Simulation summary

We ran hybrid DFT (HSE06) on SiC (space group Pm-3n) and found that its calculated band gap is 2.9 eV. Experiment gives SiC (8H, P63mc) a band gap of 2.86 eV (indirect, exciton gap).
We ran G0W0 with spin-orbit coupling on HgInGaTe4 (space group P2_12_12_1, #19) and found that its calculated band gap is 1.1 eV.
When KCdGaAs2 (space group Pnma, #62) is calculated with HSE06+D3, the calculated band gap is 0.5 eV.
We ran HSE06 with spin-orbit coupling on PtSnSe (space group R3) and found that its calculated band gap is 0.9 eV.
When SrCaMg4BiSb3 (space group P21/m) is calculated with hybrid DFT (HSE06), the calculated band gap is 1.1 eV.
We ran hybrid DFT (HSE06) on LiCuPo (space group F-43m) (remark: without spin-orbit coupling) and found that its calculated band gap is 0.4 eV.
When ordered InAs0.5P0.5 (space group Pmn2_1, #31) is calculated with hybrid DFT (HSE06), the calculated band gap is 0.8 eV.
We ran hybrid DFT (HSE06) on K3Na2AlGe2S8 (space group P-1, #2) and found that its calculated band gap is 3.8 eV.
We ran DFT-PBEsol on BaTa2Nb5O9 (space group P4/mmm, #123) and found that its calculated band gap is 0.0 eV.
When MgIr2Se4 (space group Fd-3m) is calculated with hybrid DFT (HSE06), the calculated band gap is 1.8 eV.
We ran hybrid DFT (HSE06) on Ac2Sn2O7 (space group Fd-3m, #227) and found that its calculated band gap is 3.9 eV.
When ScGaO3 (space group P6_3/mmc, #194) is calculated with hybrid DFT (HSE06), the calculated band gap is 4.7 eV.
We ran DFT (r2SCAN) on Cs7Rb2OTe (space group Cmcm, #63) and found that its calculated band gap is 0.0 eV.
When Ba3CeSe7 (space group Imm2) is calculated with r²SCAN+rVV10, the calculated band gap is 1.0 eV.
When CsInSb4 (space group C2, #5) is calculated with r²SCAN+rVV10, the calculated band gap is 1.3 eV.
We ran DFT (r2SCAN) on CaV4O11 (space group Cmcm, #63) and found that its calculated band gap is 2.5 eV.
When Tb2Al (space group I4/mcm, #140) is calculated with DFT-PBEsol (remark: 4f levels left out), the calculated band gap is 0.0 eV.
We ran DFT (r2SCAN) on GeAs3 (space group R-3m, #166) and found that its calculated band gap is 0.0 eV.
We ran r²SCANh on Cs2LuGaO4 (space group P63mc) and found that its calculated band gap is 3.9 eV.
We ran hybrid DFT (HSE06) on La4O4S3 (space group Amm2, #38) and found that its calculated band gap is 3.4 eV.
We ran hybrid DFT (HSE06) on SbBrF2 (space group P2_1/c, #14) and found that its calculated band gap is 5.0 eV.
We ran r²SCAN+rVV10 on CsBaBi2O6 (space group Fm-3m, #225) and found that its calculated band gap is 0.0 eV.